At the DFT (r2SCAN) level, the In-H pair (In_Zn–H_i) in ZnSe (zinc(II) selenide) (in the q = 0 charge state) (remark: such values missed their lab check, which had only other elements) shows an initial-state Se 3d core-level shift (CLS) in binding energy vs. pristine bulk, mean over 3 atoms 5.3 Å from the defect centre of -0.06 eV.